Eu2SnTiO6 [P4/mmm, tetragonal] was studied in PBEsol, where its maximum local spin moment equals 6.562 μ_B. Sc4GaN5 [Immm] was studied in PBEsol, where its lowest Γ-point phonon frequency excluding acoustic modes (imaginary reported as negative) equals 91.51 cm^-1. Within PET-OMAD-S (machine-learned potential), GeSi2 [Imm2, orthorhombic] (+0.8% biaxial strain in the (001) plane) is found to have an elastic strain energy of 1.078 meV atom⁻¹ and an average in-plane stress (tensile positive) of 1.023 GPa. cubic potassium silicofluoride [Fm-3m, cubic] (+2% biaxial strain in the (001) plane) was studied in PBE, where its elastic strain energy equals 1.308 meV atom⁻¹ and its average in-plane stress (tensile positive) equals 0.615 GPa.